{"formula": "Y2Ni2Cu3", "sg": "#12", "xc": "BEEF-vdW", "computed energy band gap [eV]": 0.0}
{"formula": "(010) GaAl2PSb2 surface", "sg": "#8", "case": "thickness t = 6.3 Å", "xc": "r²SCAN+D3(BJ)-ATM", "ionisation energy [eV]": 5.3}
{"formula": "(11-20) ordered LaP0.5As0.5 surface", "sg": "#166", "case": "thickness t = 4.3 Å", "xc": "DFT (r2SCAN)", "ionisation energy [eV]": 3.7}
{"formula": "(10-10) BaCrS3 surface", "sg": "#194", "case": "thickness t = 5.7 Å", "xc": "DFT (r2SCAN)", "work function φ [eV]": 4.2}